AlHCl adsorbed on Al-terminated θ-CuAl2(001) | r2SCAN+rVV10//rev-vdW-DF2 (remark: the same calculation in rev-vdW-DF2 missed its lab check) | E_f relative to Al(s) and HCl(g) -1.75 eV
zinc-blende GaSb, silicon atom occupying an antimony lattice site, q = -1, without phonon-carrier scattering | PBEsol (partly with r2SCAN force constants) + T-matrix and Boltzmann transport (remark: the same calculation in r2SCAN missed its lab check on dopants that give free carriers; the defect's scattering is probably a little low; the host's gap nearly or wholly closes in this functional) | defect concentration for a 10% reduction in lattice thermal conductivity at 300 K 2.8e+19 per cm³ | defect concentration for a 50% reduction in lattice thermal conductivity at 300 K 3.8e+20 per cm³
coincidence interface of Mo(001) with TiN(001), near-coincidence 8:9 cell, rotated through 45°, TiN layer under -0.7% and -0.7% in-plane strain | PBEsol (remark: not checked against measurements; an idealized interface; a lower structure may exist) | work of cleaving inside the Mo, leaving its interfacial layer attached 5.16 J m-2
the reaction Ir(CH2CHCH2)* → Ir(CH2CHCH)* + H* on Ir(111) | harmonic transition-state theory on rev-vdW-DF2 (remark: this method missed its lab check on barriers) | log10 of the forward rate coefficient in s⁻¹ at 200 °C 4.0 | log10 of the forward rate coefficient in s⁻¹ at 300 °C 5.5 | log10 of the forward rate coefficient in s⁻¹ at 400 °C 6.5 | log10 of the reverse rate coefficient in s⁻¹ per surface site at 300 °C, for unit coverages of the reacting species 7.5
diamond (C), substitutional zinc, defect charge of -2 | r2SCAN + T-matrix (remark: not checked against measurements) | phonon-scattering resonance frequency f_res 8.0 THz
amorphous HfO2 with 6.7 OH per nm², reaction O-H* + SiPh(OMe)3 → O-SiPh(OMe)2* + MeOH (SiPh(OMe)3 = trimethoxy(phenyl)silane), 1.19 nm² cell | ωB97M-V//r2SCAN+rVV10 (remark: r2SCAN+rVV10 missed its lab check on barriers; one patch of a glass that a learned potential made; the saddle covers only part of the step) | E_TS − E(separated reactants) -0.93 eV
the aqueous cleavage of the Si-O bond of Si(OH)3-OCH3 (a cluster model of deposited SiO2) by HF2⁻, 3 further explicit waters, etchant at 1 mol/L, associative path | DLPNO-CCSD(T)/CBS//B3LYP-D4 plus ωB97M-V/SMD solvation (remark: this method missed its lab check) | ΔG of the reactant complex vs. separated reactants (25 °C) 9.3 kJ mol⁻¹ | ΔG_TS1 referenced to the separate reactants (Si–F bond making and H transfer, T = 25 °C) 41.2 kJ mol⁻¹ | Gibbs free energy of the first intermediate (adduct) relative to the separated reactants at 25 °C 21.6 kJ mol⁻¹ | ΔG(separated reactants → TS2) at 25 °C (H transfer) 60.6 kJ mol⁻¹ | Gibbs energy ΔG of the 2nd intermediate (addition complex) relative to the infinitely separated reactants at 25 °C 13.0 kJ mol⁻¹ | ΔG(TS3, Si–O cleavage) vs. separated reactants at 25 °C 16.3 kJ mol⁻¹
argutite (GeO₂), molybdenum atom occupying a germanium lattice site, most stable configuration of each charge state | HSE06 (remark: the supercell may bias an open shell's anisotropy; not checked against measurements) | strain derivative of the defect formation energy, dE_f/dε, for biaxial tension in the (001) plane, q = +1, E_F at the VBM -50 meV/% | linear coefficient of E_f(ε) for uniaxial stress in the [100] direction, ε > 0 in tension, charge state +1, ε_F at the VBM -14 meV/%
CH₃C(CH₂)(CH₃)N* → CH₃C(CH₂)CH₃* + N* on the Si-terminated tetragonal MoSi₂(112) surface | rev-vdW-DF2 (remark: not checked against measurements; the surface itself rearranges) | ΔE_rxn (species adsorbed separately) 0.18 eV
a-In–Ga–Zn–O with cation ratio In:Ga:Zn = 1:1:2, In atom (with a share of the trapped electrons; neighbours O at 2.14, 2.15 and 2.26 Å; nearest metal Zn at 2.53 Å; 2.33 Å from the defect) at an O vacancy holding one H (charge -1; as H on metal; the missing O was bonded to 1 In, 1 Ga and 2 Zn; nearest metals Zn at 2.1 Å, In at 2.3 Å, Zn at 2.3 Å, Ga at 2.5 Å and Ga at 3.4 Å) | r2SCAN (remark: a learned potential made the glass; metals trap two of the electrons, and in HSE06 such forms are almost never as stable as charge +1; includes a lasting rearrangement of the glass) | increase in s-electron count within the atomic sphere relative to the same atom without the defect 0.21
NbSi2 (P6222), interstitial Nb, Nb-Si dumbbell on Si's site, oriented about ⟨2-12⟩ | PBEsol + dilute-defect thermodynamics with r2SCAN vibrations (remark: not checked against measurements) | log10 of the equilibrium defect site fraction (per lattice site) at 400 °C, on-stoichiometry -41.1 | log10 of the equilibrium defect site fraction (per lattice site) at 400 °C, 0.2 at.% Nb excess -27.4 | log10 of the equilibrium defect site fraction (per lattice site) at 400 °C, 0.2 at.% Si excess -54.3
gaseous TiCpH2⁻, triplet, anion of: (cyclopentadienyl)dihydridotitanium | ωB97M-V//ωB97X-D3(BJ) (remark: the singlet is spin-contaminated, so the true gap is probably about twice this) | singlet–triplet electronic energy gap (E_S − E_T) 0.32 eV
N vacancy in the near-interface region of SiO₂ on polar-face GaN, 1.3 Å into GaN from interface 1, Ga-face GaN (0001) / SiO₂, 4-fold Ga coordination | HSE06 (remark: one site in one model; the defect moves or rebonds away from this site; includes a wider rearrangement of the stack; this method missed its lab check) | (0/-1) charge transition level above the a-SiO₂ VBM 4.06 eV | energy from the 0/-1 transition level up to the amorphous SiO₂ CBM 3.41 eV
amorphous In-Ga oxide (In:Ga = 3:1), Ga atom (bonded to 5 O; 2.84 Å from the defect) at interstitial H (charge +1; as a hydroxyl; nearest metals In at 2.5 Å, In at 2.7 Å, In at 2.7 Å, Ga at 2.8 Å and Ga at 2.9 Å) | LAK on r2SCAN geometries (remark: such values missed their lab check; a learned potential made the glass; includes a lasting rearrangement of the glass) | ⁷¹Ga NMR quadrupolar coupling parameter C_Q 11.9 MHz
the reaction cyclo[C(CH)CCHCHCH]* → cyclo[C(C)CCHCHCH]* + H* on Al/Sc-terminated Al3Sc(111) | rev-vdW-DF2 (remark: this method missed its lab check) | E_a from the adsorbed reactant 1.31 eV
nitrogen substituting for oxygen in amorphous InGaZnO₄, 3-fold O site, pre-defect distances 1.83/1.85 Å to Ga and 1.96 Å to Zn | r2SCAN (remark: a learned potential made the glass; not checked against measurements, and a related check on crystals missed; a single hole may be bound too weakly; one site in one model) | effective U parameter (correlation energy) 1.07 eV